Relaxed structures from a DFT study of ZrN (Fm-3m); in uniaxial strain normal to (100)

They can include metastable forms, forms that only their symmetry keeps from distorting, and reference structures, such as a clean host or a free molecule. Many lattices were held, and may come from another functional.

The crystal (ZrN), relaxed in r2SCAN with its uniaxial tensile strain held at 1.2% and no other strain:
{"group": "I4/mmm", "cell": {"a": 3.243, "c": 4.641}, "sites": [["N", "2b", 0, 0, 0.5], ["Zr", "2a", 0, 0, 0]]}

The crystal (ZrN), relaxed in r2SCAN with its uniaxial tensile strain held at 3% and no other strain:
{"group": "I4/mmm", "cell": {"a": 3.243, "c": 4.724}, "sites": [["N", "2b", 0, 0, 0.5], ["Zr", "2a", 0, 0, 0]]}

The crystal (ZrN), relaxed in r2SCAN with its uniaxial tensile strain held at 6% and no other strain:
{"group": "I4/mmm", "cell": {"a": 3.243, "c": 4.861}, "sites": [["N", "2b", 0, 0, 0.5], ["Zr", "2a", 0, 0, 0]]}

The crystal (ZrN), relaxed in r2SCAN with its uniaxial tensile strain held at 9% and no other strain:
{"group": "I4/mmm", "cell": {"a": 3.243, "c": 4.999}, "sites": [["N", "2b", 0, 0, 0.5], ["Zr", "2a", 0, 0, 0]]}

The crystal (ZrN), relaxed in r2SCAN with its uniaxial tensile strain held at 12% and no other strain:
{"group": "I4/mmm", "cell": {"a": 3.243, "c": 5.136}, "sites": [["N", "2b", 0, 0, 0.5], ["Zr", "2a", 0, 0, 0]]}

The crystal (ZrN), relaxed in r2SCAN with its uniaxial tensile strain held at 15% and no other strain:
{"group": "I4/mmm", "cell": {"a": 3.243, "c": 5.274}, "sites": [["N", "2b", 0, 0, 0.5], ["Zr", "2a", 0, 0, 0]]}

The crystal (ZrN), relaxed in r2SCAN with its uniaxial tensile strain held at 18% and no other strain:
{"group": "I4/mmm", "cell": {"a": 3.243, "c": 5.412}, "sites": [["N", "2b", 0, 0, 0.5], ["Zr", "2a", 0, 0, 0]]}

The crystal (ZrN), relaxed in PBEsol with its uniaxial tensile strain held at 1.2% and no other strain:
{"group": "I4/mmm", "cell": {"a": 3.22, "c": 4.608}, "sites": [["N", "2b", 0, 0, 0.5], ["Zr", "2a", 0, 0, 0]]}

The crystal (ZrN), relaxed in PBEsol with its uniaxial tensile strain held at 3% and no other strain:
{"group": "I4/mmm", "cell": {"a": 3.22, "c": 4.69}, "sites": [["N", "2b", 0, 0, 0.5], ["Zr", "2a", 0, 0, 0]]}

The crystal (ZrN), relaxed in PBEsol with its uniaxial tensile strain held at 6% and no other strain:
{"group": "I4/mmm", "cell": {"a": 3.22, "c": 4.827}, "sites": [["N", "2b", 0, 0, 0.5], ["Zr", "2a", 0, 0, 0]]}

The crystal (ZrN), relaxed in PBEsol with its uniaxial tensile strain held at 9% and no other strain:
{"group": "I4/mmm", "cell": {"a": 3.22, "c": 4.963}, "sites": [["N", "2b", 0, 0, 0.5], ["Zr", "2a", 0, 0, 0]]}

The crystal (ZrN), relaxed in PBEsol with its uniaxial tensile strain held at 12% and no other strain:
{"group": "I4/mmm", "cell": {"a": 3.22, "c": 5.1}, "sites": [["N", "2b", 0, 0, 0.5], ["Zr", "2a", 0, 0, 0]]}

The crystal (ZrN), relaxed in PBEsol with its uniaxial tensile strain held at 15% and no other strain:
{"group": "I4/mmm", "cell": {"a": 3.22, "c": 5.236}, "sites": [["N", "2b", 0, 0, 0.5], ["Zr", "2a", 0, 0, 0]]}

The crystal (ZrN), relaxed in PBEsol with its uniaxial tensile strain held at 18% and no other strain:
{"group": "I4/mmm", "cell": {"a": 3.22, "c": 5.373}, "sites": [["N", "2b", 0, 0, 0.5], ["Zr", "2a", 0, 0, 0]]}

The crystal (ZrN), relaxed in PBEsol with its uniaxial tensile strain held at 13.38% and no other strain:
{"group": "I4/mmm", "cell": {"a": 3.22, "c": 5.163}, "sites": [["N", "2b", 0, 0, 0.5], ["Zr", "2a", 0, 0, 0]]}

The crystal (ZrN), relaxed in RPBE with its uniaxial tensile strain held at 1.2% and no other strain:
{"group": "I4/mmm", "cell": {"a": 3.266, "c": 4.674}, "sites": [["N", "2b", 0, 0, 0.5], ["Zr", "2a", 0, 0, 0]]}

The crystal (ZrN), relaxed in RPBE with its uniaxial tensile strain held at 3% and no other strain:
{"group": "I4/mmm", "cell": {"a": 3.266, "c": 4.758}, "sites": [["N", "2b", 0, 0, 0.5], ["Zr", "2a", 0, 0, 0]]}

The crystal (ZrN), relaxed in RPBE with its uniaxial tensile strain held at 6% and no other strain:
{"group": "I4/mmm", "cell": {"a": 3.266, "c": 4.896}, "sites": [["N", "2b", 0, 0, 0.5], ["Zr", "2a", 0, 0, 0]]}

The crystal (ZrN), relaxed in RPBE with its uniaxial tensile strain held at 9% and no other strain:
{"group": "I4/mmm", "cell": {"a": 3.266, "c": 5.035}, "sites": [["N", "2b", 0, 0, 0.5], ["Zr", "2a", 0, 0, 0]]}

The crystal (ZrN), relaxed in RPBE with its uniaxial tensile strain held at 12% and no other strain:
{"group": "I4/mmm", "cell": {"a": 3.266, "c": 5.173}, "sites": [["N", "2b", 0, 0, 0.5], ["Zr", "2a", 0, 0, 0]]}

The crystal (ZrN), relaxed in RPBE with its uniaxial tensile strain held at 15% and no other strain:
{"group": "I4/mmm", "cell": {"a": 3.266, "c": 5.312}, "sites": [["N", "2b", 0, 0, 0.5], ["Zr", "2a", 0, 0, 0]]}

The crystal (ZrN), relaxed in RPBE with its uniaxial tensile strain held at 18% and no other strain:
{"group": "I4/mmm", "cell": {"a": 3.266, "c": 5.45}, "sites": [["N", "2b", 0, 0, 0.5], ["Zr", "2a", 0, 0, 0]]}

The crystal (ZrN), relaxed in RPBE with its uniaxial tensile strain held at 13.08% and no other strain:
{"group": "I4/mmm", "cell": {"a": 3.266, "c": 5.223}, "sites": [["N", "2b", 0, 0, 0.5], ["Zr", "2a", 0, 0, 0]]}
